DFT results

At the r2SCAN meta-GGA level, Zr₂PtNi [#38] shows a density of 10.07 g/cm³, a mean distance to the nearest neighbour of 2.721 Å, a lattice constant a of 4.158 Å, a lattice constant b of 3.394 Å, a lattice constant c of 10.19 Å and a mean distance from the Pt site to its 9 nearest neighbours of 2.776 Å. At the r2SCAN meta-GGA level, HfZrCN [#99] shows a density of 9.993 g/cm³, a mean distance to the nearest neighbour of 2.264 Å, a lattice constant a of 3.258 Å, a lattice constant c of 9.261 Å and a mean distance from the Hf site to its 6 nearest neighbours of 2.298 Å. According to r2SCAN meta-GGA, Zr4NbGa3 [I4/mmm] has a density of 7.241 g/cm³, a mean distance to the nearest neighbour of 2.871 Å, a lattice constant a of 4.722 Å, a lattice constant c of 13.72 Å and a mean distance from the Zr site to its 14 nearest neighbours of 3.112 Å. According to DFT (PBEsol), FeRh₂S₄ [#2] has a density of 6.319 g/cm³, a mean distance to the nearest neighbour of 2.287 Å, a lattice constant a of 3.429 Å, a lattice constant b of 5.973 Å, a lattice constant c of 5.999 Å and a mean distance from the S site to its first shell of neighbours of 2.351 Å.